Calculated properties

La3AlC3 (Pmma)
functional: r2SCAN meta-GGA
bulk elastic modulus: 64 GPa

Zr5Si3B (No. 193)
functional: r2SCAN meta-GGA
bulk elastic modulus: 141 GPa